When the Sn_C defect in 3C-CSi (1 × 10^20 defects per cm^3, each with charge +2 and 2 unpaired electrons, no phonon scattering by free carriers) is calculated with r²SCAN + T-matrix and Boltzmann transport (remark: this method missed its lab check on dopants that give free carriers; the defect's scattering is probably a little low; leaves out scattering by the defect's spin or reorientation; may not be converged in the phonon mesh; rough, as its electronic state depends on the k-points), the 200 K lattice thermal conductivity is 189 W/m·K, the 400 K lattice thermal conductivity is 127 W/m·K and the 600 K lattice thermal conductivity is 97.6 W/m·K.